Calculated properties

Formula; System; Method; Remark; Top optical phonon [cm-1]; experiment
rutile-type ruthenium dioxide; -2.25% biaxial strain in the (001) plane, other dimensions held; PET-OMat-S (machine-learned potential); without LO-TO splitting; 755; unstrained RuO2 (rutile, P42/mnm): highest zone-centre phonon 716 cm⁻¹ (single crystal, B2g, highest of Raman-active modes only, Raman scattering)